Calculated properties

Crystal  Symmetry  Method  Remark  Result
Mg6Zn2AlN  No. 123  DFT (PBE)  -  C11 80.38 GPa; C12 6.13 GPa; C13 13.04 GPa; C33 97.15 GPa; C44 -6.44 GPa
MgSnZn2O4  No. 111  SevenNet-0 (machine-learned potential)  -  C11 121.7 GPa; C12 90.76 GPa; C13 89.02 GPa; C33 116.7 GPa; C44 -9.98 GPa
K2ZnH2Br2  P4/mmm  MACE-MPA-0+D3(BJ) (machine-learned potential)  -  C11 47.88 GPa; C12 30.61 GPa; C13 6.58 GPa; C33 32.61 GPa; C44 -7.82 GPa
MoCo  No. 221  DFT (PBEsol)  not the ground state; doubtful  C11 150.9 GPa
ordered Sn0.5Ge0.25Si0.25O2  No. 82  rigid-ion Morse (force field)  -  C11 297.8 GPa; C12 320.2 GPa; C13 83.34 GPa; C33 161.3 GPa; C44 30.88 GPa
CsSrWNbO6  No. 216  SevenNet-l3i5 (machine-learned potential)  -  C11 -1866 GPa; C12 1141 GPa; C44 46.59 GPa
LiPt2Ge  No. 225  rev-vdW-DF2  doubtful: the cell is unstable against strain in DFT  C11 79.66 GPa; C12 187.4 GPa; C44 70.91 GPa
NbSi2CGe2  No. 156  PET-MAD-S 1.6 (machine-learned potential)  -  C11 106.4 GPa; C12 108.7 GPa; C13 124.1 GPa; C33 243.9 GPa; C44 -93.96 GPa
PtPdSi  No. 194  SevenNet-l3i5 (machine-learned potential)  -  C11 176.3 GPa; C12 299.4 GPa; C13 151.8 GPa; C33 180.7 GPa; C44 17.91 GPa
LiRu6P4  No. 187  SevenNet-0 (machine-learned potential)  doubtful: it relaxed to a cell whose proportions differ from the given one's by over 8%  C11 272.8 GPa; C12 193.6 GPa; C13 184.1 GPa; C33 257.3 GPa; C44 -6.92 GPa
CaTa2Pb2  No. 129  MACE-MPA-0 (machine-learned potential)  -  C11 62.32 GPa; C12 109.9 GPa; C13 61.69 GPa; C33 152.3 GPa; C44 42.11 GPa
CuRuCoNi  F-43m  PET-OMat-S (machine-learned potential)  -  C11 132.1 GPa; C12 150.8 GPa; C44 108.7 GPa